DFT results

We ran EAM (force field) on Co2Ag3 (R-3m) (remark: without LO-TO splitting) and found that its highest phonon wavenumber at q = 0 (without LO–TO splitting) is 230 cm⁻¹.
When TaNbW₂S₄Se₄ (P6̄m2) (+0.8% (0001) biaxial strain) is calculated with PBE+D3(BJ), the cell parameter a is 3.317 angstrom, the unit cell dimension c is 24.60 angstrom, the crystallographic density D_x is 7.692 g cm⁻³, the ⟨d_NN⟩ is 2.506 angstrom, the shortest Se nearest-neighbour distance is 2.540 angstrom and the longest Se bond length in the first coordination shell is 2.542 angstrom.